DFT results

YMn₆Sn₆ (Y166) (P6/mmm) (fixed ZrMn₆Sn₆ cell) was studied in PBEsol, where its calculated electronic band gap equals 0.0 eV. Within PBEsol, LuAlSi2O7 (C2/c) (on the lattice of LuScSi2O7) is found to have an electron effective mass of 0.41 m_e. cesium silver antimony chloride double perovskite (+5.4% shear deformation between [110] and [001]) was studied in PBE, where its calculated electronic band gap equals 1.3 eV. Within GW (G₀W₀@PBE), TiSiC₂ (P3m1) (at 12 GPa) is found to have a calculated electronic band gap of 1.6 eV. A sheet of MoSSe (+1% biaxial strain in its plane) was studied in PBE, where its lowest zone-centre optic mode frequency (negative when imaginary) equals 198.4 cm⁻¹. Within LDA, PtIn4 (Im-3m) (remark: without LO-TO splitting) is found to have a highest phonon wavenumber at q = 0 (without LO–TO splitting) of 213 cm⁻¹. MgMnZnN3 (Cc) (+2.4% biaxial strain in the (100) plane, other dimensions held) was studied in PBE, where its ⟨dNN⟩ equals 1.884 angstrom, its smallest first-neighbour distance of magnesium equals 2.112 angstrom and its distance from magnesium to the furthest atom in its first coordination sphere equals 2.162 angstrom. Within PBEsol, GaAlBN3 (P3m1) (at 4.5 GPa) is found to have a calculated direct gap Eg,dir of 3.362 eV.